DFT results

When TiCo5Pt4 (space group No. 123) is calculated with TM (remark: doubtful: it includes the strain energy of another functional's geometry), the E_f is -0.1 eV/atom.
We ran HSE on dicopper tin trisulfide (space group No. 164) (in the Cd2SnS3 lattice) and found that its calculated E_gap is 0.0 eV.
We ran rev-vdW-DF2 on AuS2Cl (space group No. 20) and found that its onset energy of strong light absorption (abs. coeff. 10/μm) is 1.299 eV, its R(589 nm) is 48.87 %, its refractive index at a wavelength of 589 nm is 2.698, its 589 nm extinction coefficient is 2.726, its refractive index at a wavelength of 193 nm is 1.997 and its 193 nm extinction coefficient is 1.391.
We ran GGA-PBEsol on Ca2Mg5Si3 (space group No. 99) (in the Sr2Mg5Si3 lattice) and found that its R(589 nm) is 57.60 %, its refractive index at a wavelength of 589 nm is 3.700, its 589 nm extinction coefficient is 3.580, its refractive index at a wavelength of 193 nm is 0.462 and its 193 nm extinction coefficient is 1.810.
We ran GGA-PBEsol on W4Mo3 (space group I4/mmm) (-1% uniaxial strain along [110]) and found that its atomic volume is 15 A^3/atom.
When In2AlSb3 (space group I4/mmm) is calculated with HSE, the density of electronic states g(E) within roughly 0.2 eV on either side of the Fermi level is 0.534 states/eV per atom.
We ran r²SCAN on HfNbLiCuSn4 (space group No. 25) and found that its mass density is 8.732 g/cm^3, its mean nearest-neighbour (NN) spacing is 2.779 Å, its a is 4.078 Å, its lattice parameter b is 4.086 Å, its unit-cell edge length c is 9.321 Å and its average nearest-neighbor distance at the 12-coordinate Nb site is 3.053 Å.
When Au2Ag3 (space group No. 71) is calculated with PET-OMAD-S (machine-learned potential), the Hill-averaged shear modulus GH is 38.76 GPa, the E_VRH is 105.8 GPa, the ν (Hill average) is 0.365, the longitudinal sound velocity vl (polycrystalline) is 3.578 km s⁻¹, the shear sound speed (polycrystalline) is 1.649 km s⁻¹ and the Debye temperature derived from elastic moduli is 216.3 K.
We ran r²SCAN on Ti3MoPd2 (space group No. 164) (at 8 GPa) and found that its a is 4.394 Å, its unit-cell edge length c is 10.70 Å, its mass density is 8.399 g/cm^3, its mean nearest-neighbour (NN) spacing is 2.634 Å, its min. Pd–1NN distance is 2.630 Å and its maximum first-shell bond length around palladium is 2.719 Å.
We ran BEEF-vdW on AuAg (space group No. 141) (initial structure Fddd) and found that its atomic volume is 19 A^3/atom.
We ran r²SCAN on IrCo2Ni2 (space group No. 12) and found that its mass density is 12.29 g/cm^3, its mean nearest-neighbour (NN) spacing is 2.462 Å, its a is 8.395 Å, its lattice parameter b is 2.593 Å, its unit-cell edge length c is 6.185 Å and its angle β between the conventional lattice vectors a and c is 120.9 degrees.
When Ca2Zn6SiGe (space group No. 38) is calculated with r²SCAN, the calculated E_gap is 0.0 eV.
When In4Al2N3As3 (space group No. 156) (at 6 GPa) is calculated with r2SCAN+D4, the density of electronic states g(E) within roughly 0.4 eV on either side of the Fermi level is 0.100 states/eV per atom.
When Sr2Ag2PSb (space group P-6m2) (at 2 GPa) is calculated with LDA, the density of electronic states g(E) within roughly 0.2 eV on either side of the Fermi level is 0.043 states/eV per atom.
We ran r²SCAN on AgCd2GaSe4 (space group No. 6) and found that its atomic volume is 27 A^3/atom.
When Cr3AgSe8 (space group C2/m) (spins alternating (010) planes) is calculated with r²SCAN, the largest atomic spin magnetic moment is 3.091 Bohr magnetons and the energy relative to the FM-initialized state is 46.65 meV per Cr atom.
When Hf3Zr3Ta2N2 (space group No. 69) is calculated with GGA-PBEsol, the atomic volume is 17 A^3/atom.
We ran LAK on ordered LuTe0.5S0.5 (space group No. 160) and found that its calculated E_gap is 0.0 eV.
When SrMnIn3 (space group No. 221) is calculated with GGA-PBEsol, the E_f is -0.1 eV/atom.
We ran PET-OMat-S (machine-learned potential) on Co5Cu4Ge2Sb (space group No. 156) and found that its E_f is 0.1 eV/atom.
When YCuNiGe2 (space group No. 119) is calculated with SCAN+rVV10, the atomic volume is 16 A^3/atom.
When Tl2CrFCl3 (space group No. 71) is calculated with GGA-PBEsol (remark: doubtful: it relaxed to a cell whose proportions differ from the given one's by over 8%), the E_f is -1.2 eV/atom.
We ran PET-OMat-S (machine-learned potential) on Co3PtAl2 (space group No. 8) and found that its atomic volume is 13 A^3/atom.
When Ru2CuAl3 (space group No. 123) is calculated with GGA-PBEsol, the density of electronic states g(E) within roughly 0.2 eV on either side of the Fermi level is 0.354 states/eV per atom, the Hill-averaged shear modulus GH is 107.1 GPa, the E_VRH is 268.7 GPa, the C11 is 312.3 GPa, the C12 is 121.2 GPa and the C13 is 115.0 GPa.